When NaNbOH₃ [P1̄, #2] is calculated with GGA-PBE, the longest distance from Na to its first shell of neighbours is 2.441 Å.

When SnGeS₂ [Pm, #6] is calculated with GGA-PBEsol (remark: without LO-TO splitting), the highest zone-center phonon frequency is 268 cm⁻¹.

When MgSn₇O₈ [I4mm, #107] is calculated with PBE+D3(BJ), the volume is 17.4 Å³ per atom.

When CoPtPd₂Si₄ [Pm, #6] is calculated with LAK, the volume is 14.4 Å³ per atom.